Computed values

r2SCAN+rVV10//rev-vdW-DF2 predicts that the reaction cyclo[C(CCH)CCHCHCHCH]* → cyclo[CCCHCHCHCH]* + CHC* on Ru(10-15) (remark: the same calculation in rev-vdW-DF2 missed its lab check) has an intrinsic activation energy of the surface step, from the adsorbed reactant of 1.34 eV.
RPBE//rev-vdW-DF2 predicts that the bond scission of adsorbed CH₃CO that gives CH₃C* and O* on molybdenum (321) has an intrinsic activation energy of the surface step, from the adsorbed reactant of 0.29 eV.
RPBE//rev-vdW-DF2 gives the bond scission of adsorbed CNC(CH₃)(O)NC that gives CNC(CH₃)NC* and O* on rhodium (111) an intrinsic activation energy of the surface step, from the adsorbed reactant of 0.33 eV.